Q: What does r²SCAN+rVV10 give for Rb3ZnCl5 (Fm-3m)?
A: The density is 2.54 g/cm³, the energy above competing phases is 81 meV/atom and the cohesive energy is 3.18 eV/atom.

In the lab, B3Ru2 (P63/mmc) shows a density of 8.32 g/cm³ (hexagonal, theoretical density).
Task: estimate the r2SCAN meta-GGA result for hexagonal B3Ru2 (P63/mmc, No. 194).
Answer: density 8.34 g/cm³, energy above competing phases -27 meV/atom, cohesive energy 6.59 eV/atom and states at Fermi level 0.19 per eV per atom

Measurements on AgTe2Y (trigonal, CuScS2 type, P3m1) find a density of 6.6 g/cm³ (X-ray).
Task: estimate the r2SCAN meta-GGA result for rhombohedral AgTe2Y (R-3m, No. 166).
Answer: density 6.40 g/cm³ and cohesive energy 3.92 eV/atom

Q: What does r2SCAN meta-GGA give for monoclinic H7KRhTl (Cm, No. 8)?
A: The density is 4.07 g/cm³, the energy above competing phases is 60 meV/atom and the cohesive energy is 2.58 eV/atom.

Task: estimate the r²SCAN+U result for triclinic Fe3O5Ti (P1, No. 1).
Answer: density 5.12 g/cm³ and energy above competing phases 108 meV/atom

Q: What does r2SCAN meta-GGA give for triclinic O4Ta3 (P-1, No. 2)?
A: The density is 11.13 g/cm³, the energy above competing phases is 70 meV/atom and the cohesive energy is 7.42 eV/atom.

Task: estimate the r²SCAN+rVV10 result for monoclinic ordered Rb0.2K0.8Cl (C2/m, No. 12).
Answer: density 2.01 g/cm³, energy above competing phases 55 meV/atom and cohesive energy 3.34 eV/atom

Task: estimate the DFT (PBE) result for tetragonal C2Pa2Te (I4/mmm, No. 139).
Answer: density 9.94 g/cm³, energy above competing phases -113 meV/atom and cohesive energy 7.06 eV/atom

Q: What does r2SCAN meta-GGA give for orthorhombic BC3Li (Pmm2, No. 25)?
A: The density is 2.07 g/cm³, the energy above competing phases is 75 meV/atom, the cohesive energy is 6.32 eV/atom and the states at Fermi level is 0.02 per eV per atom.

Task: estimate the r2SCAN meta-GGA result for orthorhombic Lu2O2Te (Pnma, No. 62) (spin polarization neglected).
Answer: density 9.12 g/cm³ and cohesive energy 6.49 eV/atom

Task: estimate the r2SCAN meta-GGA result for orthorhombic FeH7Li2 (Fmm2, No. 42).
Answer: density 1.70 g/cm³, energy above competing phases 132 meV/atom and cohesive energy 2.51 eV/atom

Task: estimate the r2SCAN meta-GGA result for hexagonal Ga3Sc3Zr2 (P63/mcm, No. 193).
Answer: density 5.22 g/cm³, energy above competing phases 39 meV/atom, cohesive energy 4.56 eV/atom and states at Fermi level 1.06 per eV per atom